We ran LAK on r2SCAN geometries on a Ga atom (neighbours O at 1.81, 1.82 and 1.83 Å; nearest metal Ga at 2.64 Å; 2.44 Å from the defect) at an O vacancy holding one H (charge 0; as H on metal; the missing O was bonded to 1 In and 2 Ga; nearest metals Ga at 1.6 Å, In at 2.1 Å, Ga at 2.4 Å, In at 3.5 Å and Zn at 3.5 Å) in amorphous InGaZnO4 of low density (5.53 g/cm³) (remark: a learned potential made the glass; this form is never the stable one in HSE06) and found that its s-orbital spin population in the atom's PAW sphere is 0.021 electrons, its p-electron spin moment of the atom within its PAW sphere is 0.056 electrons and its local d spin magnetization in the PAW sphere is 0.021 electrons.
We ran DFT (r2SCAN) on the aluminum-germanium pair (Al_Si–Ge_Si) in α-quartz SiO2 (charge state -1, C1 symmetry) and found that its average distance between the defect Al atom and 4 neighboring O atoms is 1.734 Å and its total spin moment m_spin is 0 μ_B.